Computed values

When an O atom (bonded to 3 In and 1 Zn; 3.66 Å from the defect) at interstitial H (charge -1; as a hydroxyl; nearest metals Ga at 2.4 Å, In at 2.6 Å, In at 2.8 Å, Ga at 2.8 Å and In at 2.8 Å) in amorphous InGaZnO₄ with a low mass density of 5.53 g cm⁻³ is calculated with HSE06 on r2SCAN geometries (remark: such values missed their lab check; a learned potential made the glass; the structure isn't a minimum in HSE06; metals trap two of the electrons, and in HSE06 such forms are almost never as stable as charge +1; includes a lasting rearrangement of the glass), the nuclear quadrupole coupling constant C_Q of ¹⁷O is 0.65 MHz. When P at the Σ5 symmetric tilt grain boundary on the (310) plane with [001] tilt axis in fcc Rh (most favorable interstitial site, 1 solute per 0.91 nm² of boundary) is calculated with r2SCAN (remark: this method missed its lab check), the E_seg relative to a substitutional site in bulk Rh (negative if bound) is -1.80 eV. We ran PBEsol on migration of the molybdenum interstitial in HfO₂ in Pca2₁, no. 29 (path: the lowest for long-range travel along one line, charge +2) (remark: a change of spin could lower the barrier; not checked against measurements) and found that its migration barrier is 2.89 eV. When the reaction Zr-O + H2O → Zr-OH + H-O of one molecule with one Zr-O bond in amorphous-phase ZrO₂ (one bond chosen as representative, 2.02 Å long, coordination 7 O at the attacked Zr and 3 Zr at the leaving O, angles to the bond at that O 107° and 145°) is calculated with transition-state theory on r2SCAN+rVV10 (remark: not checked against measurements; a learned potential made the glass; other bonds change too; may be several orders of magnitude too high; the search is unsure in glasses with a metal; includes the molecule's move from another atom, where it may react more easily; rough, as the saddle's unstable mode wasn't resolved; the attacked bond doesn't fully break; no tunnelling or back reaction), the base-10 logarithm of the unimolecular rate constant in s⁻¹ for reaction of the pre-reactive complex at 25 °C is -1.4. We ran r2SCAN+rVV10 on CO on α-quartz SiO₂(0001) with 9.7 geminal silanols per nm² (undissociated, 0.70 molecules/nm²) (remark: this method missed its lab check) and found that its E_ads (negative for stable adsorption) is -0.17 eV. We ran r2SCAN with HSE06 band edges on Se_{Si} in c-Si and found that its ε(+2/+1) − Ev is 0.44 eV, its Ec − ε(+2/+1) is 0.70 eV, its ε(+1/0) − Ev is 0.84 eV and its Ec − ε(+1/0) is 0.30 eV. In experiments on Si (Fd-3m), the defect level below the conduction band is 306.6 meV, or 0.3066 eV (for Se, double donor, first donor level (0/+), optical ionization), the defect level below the conduction band is 0.5932 eV (for Se, double donor, ++/+, substitutional, 1s(A1)), the defect level below the conduction band is 300 meV (for Se, donor, thermal ionisation energy) and the defect level below the conduction band is 306.7 meV (for Se, donor, optical ionisation energy). We ran HSE06 ΔSCF on a Si atom (bonded to 3 N at 1.76 to 1.82 Å and 1 Si at 2.38 Å; 1.6 Å from the defect's centre; 6.0 Å into the amorphous Si3N4 from the interface) at an N vacancy (charge -1; 4.6 Å into the amorphous Si3N4 from the interface) in a stack of Si₃N₄ capped with SiO₂ (remark: atoms' shifts narrowly missed their lab check; one small model of the interface; the frozen core made Si's shifts 12% too large in test molecules) and found that its ΔBE (Si 2p, same atom, with defect minus without) is -1.15 eV. We ran HSE06 on r2SCAN+rVV10 geometries on Ca-substituted polar orthorhombic ZrO₂ with Ca on 6.25% of cation sites and 3.12% of the O sites vacant to compensate it (zero stress, single Zr₃₀Ca₂O₆₂ SQS, lowest-energy unconstrained switching path found, 32 f.u. reversed) (remark: the polar phase is strongly distorted) and found that its theoretical bandgap energy (at the transition state) is 5.17 eV. When Ta-site Ag at the energy barrier top for 1/2[1-11] shear on (110) in Ta in Im-3m, no. 229 is calculated with PBEsol on r2SCAN geometries (remark: not checked against measurements), the segregation energy at the site closest to the fault plane (negative = bound) is 0.059 eV. When the gas-phase reaction MoHCp(CO)3 → MoHCp(CO)2 + CO is calculated with RPBE//PBE0-D3(BJ) (remark: the same calculation in ωB97M-V missed its lab check; a ground state's spin is unsure), the reaction enthalpy at 298 K is 198.6 kJ/mol. When GaAs in F-43m (under a constant hydrostatic pressure of 8 GPa, in shear on (111) along [11-2], other stresses relaxed, stress and strain counted from the hydrostatic state) is calculated with r2SCAN, the bond distance r_Ga–As (bond with the largest elongation, shear strain 17.5%) is 2.410 Å, the bond distance r_Ga–As (bond with the largest elongation, shear strain 21%) is 2.416 Å, the bond distance r_Ga–As (bond with the largest elongation, shear strain 24.5%) is 2.421 Å, the bond distance r_Ga–As (bond with the largest elongation, shear strain 28%) is 2.427 Å, the bond distance r_Ga–As (bond with the largest elongation, shear strain 31.5%) is 2.432 Å and the bond distance r_Ga–As (bond with the largest elongation, shear strain 35%) is 2.438 Å. When wurtzite AlN with Sc on 41.7% of the cation sites, with the dopants filling whole columns along c (stress-free, Al28Sc20N48 cell, lowest unconstrained path found for polarization reversal in 48 formula units) is calculated with r2SCAN+rVV10 (remark: not checked against measurements), the ferroelectric switching barrier is 56.3 meV per formula unit. We ran RPBE ΔSCF on r2SCAN+rVV10 geometries on an F atom (bonded to C; one of 3 alike) of intact adsorbed CF3COOH on pristine copper (111) substrate (at a coverage of 1.14/nm²) (remark: not checked against measurements; the hole is probably overscreened in this small cell; a charge-transfer final state, so the main line may lie higher) and found that its F 1s BE shift (after adding the work function of the surface without adsorbates, reference: F attached to C in CF₃COOH vapor) is -1.48 eV. When an In atom (bonded to 6 O; 2.50 Å from the defect) at interstitial H (charge +1; as a hydroxyl; nearest metals Zn at 2.3 Å, Zn at 2.5 Å, In at 2.5 Å, In at 2.7 Å and In at 2.9 Å) in amorphous In-Ga-Zn oxide (In:Ga:Zn = 5:1:6) is calculated with r2SCAN (remark: such values missed their lab check, which had only other elements; a learned potential made the glass), the ¹¹⁵In NMR quadrupolar coupling parameter C_Q is -110 MHz and the quadrupolar asymmetry is 0.71. We ran r2SCAN on sigma-9 (221)[1-10] symmetric tilt grain boundary in bcc Mo containing Sn (solute coverage of one atom per 0.89 nm²) (remark: only its sign was checked against measurements) and found that its Rice-Wang change in cleavage work per impurity atom (negative when embrittling), impurity left in place on cleavage is -1.21 eV and its change in work of separation per unit area (solute left in its as-cleaved position) is -0.22 J/m². When the conversion of adsorbed C₂H₅ and adsorbed oxygen into adsorbed CH₃CH and adsorbed OH on Ru(0001) is calculated with harmonic transition-state theory on rev-vdW-DF2 (remark: this method missed its lab check on barriers), the lg(kf/s⁻¹) at 200 °C, site-normalised, unit coverages is 0.0, the lg(kf/s⁻¹) at 300 °C, site-normalised, unit coverages is 2.3, the lg(kf/s⁻¹) at 400 °C, site-normalised, unit coverages is 4.0 and the log10 kb (s⁻¹ per site, unit coverages) at 300 °C is 3.9. We ran scalar-relativistic r2SCAN on the boron–carbon neutral-atom pair in isolation (zero of energy at infinitely separated atoms, lowest electronic state obtained) (remark: not checked against measurements) and found that its energy relative to the separated atoms at R = 0.05 Å is 6367.2 eV, its energy relative to the separated atoms at R = 0.07 Å is 4097.9 eV, its energy relative to the separated atoms at R = 0.1 Å is 2489.9 eV, its energy relative to the separated atoms at R = 0.125 Å is 1781.9 eV, its energy relative to the separated atoms at R = 0.15 Å is 1329.2 eV and its energy relative to the separated atoms at R = 0.2 Å is 794.4 eV. We ran r2SCAN on Pd_{Al} in RuAl in Pm-3m, no. 221 (element-rich limits at μi = μi(pure element) or where a vacancy formation energy reaches zero, other compounds neglected) (remark: not checked against measurements) and found that its E_sol(Pd), Ru-rich, μ_Pd = E_bulk(Pd) is 0.98 eV and its E_sol(Pd), Al-rich, μ_Pd = E_bulk(Pd) is 2.40 eV. When gaseous OPh (name: phenoxyl radical) is calculated with ωB97M-V//ωB97X-D3(BJ), the IE_ad is 8.56 eV and the adiabatic electron affinity is 2.20 eV. When Al-substituted polar orthorhombic HfO₂ with Al on 12.5% of cation sites and 3.12% of the O sites vacant to compensate it ((001) film, in-plane biaxial strain 0%, a single quasi-random Hf₂₈Al₄O₆₂ configuration) is calculated with r2SCAN+rVV10 (remark: a more distorted form of the stress-free polar phase is lower), the crystal volume per cation-sublattice site is 32.79 Å^3, the average polar anion displacement relative to the fluorite structure is 0.200 Å and the mean of the two in-plane normal stresses (positive in tension) is 0.1 GPa. We ran rev-vdW-DF2 on an ordered monolayer of the thiol C8H18S (R-SH → RS* + ½ H2, R = octyl) on clean (100) facet of TiN (coverage 3.74 molecules nm⁻², 1 per surface cell) (remark: this kind of calculation missed its lab check; such changes were mostly too negative) and found that its work function shift ΔΦ on coating is 1.34 eV. When the helium–indium neutral-atom pair in isolation (most stable electronic state found within the spin-unrestricted approach) is calculated with scalar-relativistic r2SCAN, the net number of unpaired electrons at 1.3 Å is 1, the net number of unpaired electrons at 1.4 Å is 1, the net number of unpaired electrons at 1.5 Å is 1, the net number of unpaired electrons at 1.6 Å is 1, the net number of unpaired electrons at 1.8 Å is 1 and the net number of unpaired electrons at 2 Å is 1. We ran rev-vdW-DF2//r2SCAN+rVV10 on the reaction HfCp2Cl2 → Hf(C5H5)2Cl* + Cl* (HfCp2Cl2 = dichlorobis(cyclopentadienyl)hafnium) at a full inhibitor layer of (dimethylamino)trimethylsilane (bound by SiMe3(NMe2) → SiC5H14N* + ½ H2; 2.0 per nm²), less one molecule per cell, on clean (110) surface of tungsten (slab cell with a surface area of 1.48 nm²) (remark: not checked against measurements) and found that its ΔEr for forming the adsorbed products from the non-interacting reactants is -1.80 eV. When the Ga_{In}–V_{In} complex in c-In₂O₃ (charge 0, spin 1/2, on the In site with 6 O at a mean 2.19 Å and the In site with 6 O at a mean 2.19 Å, about C1 symmetry, nucleus: O with 4 In at 2.17 to 2.23 Å, 3.6 Å from the atom with the most spin) is calculated with HSE06, the ¹⁷O HFC principal value Aii (lowest in magnitude) is -1.70 MHz, the ¹⁷O principal hyperfine coupling constant (middle by magnitude) is -1.90 MHz, the ¹⁷O HFC principal value Aii (greatest in magnitude) is -11.8 MHz and the A_iso^core(¹⁷O) is 2.56 MHz.